crystal, symmetry, case, method, remark, ⁶⁷Zn Fermi contact parameter a [MHz], ⁶⁷Zn anisotropic hyperfine constant b (A∥ = a + 2b) [MHz]
wurtzite ZnO, P63mc, "Ir on Zn's site, charge +2, spin 1/2, about Cs symmetry, nucleus: Zn with 4 O at 1.94 to 2.01 Å, 3.5 Å from the atom with the most spin, mean of 2 alike", DD-PBE0 on HSE06 geometries, sensitive to the k-mesh; the isotropic part lacks core polarization, 10.7, 1.64